Simulation summary

revTPSS run on orthorhombic Al₂GaN₄Y (space group #65), on the lattice of ScAl2GaN4 finished: computed VBM–CBM gap = 1.94 eV
hybrid DFT (HSE06) run on monoclinic Al₂F₈Hf (space group #12), +1% biaxial strain in the (010) plane finished: computed VBM–CBM gap = 3.97 eV